Calculated properties

P-4m2 InGaAs2(100) [zincblende (110)] on Pnnm OsSb2(010), fit 2 by r2SCAN+rVV10 with HSE06 band edges → valence band step from OsSb2 to InGaAs2 0.453 eV, conduction band step from OsSb2 to InGaAs2 0.127 eV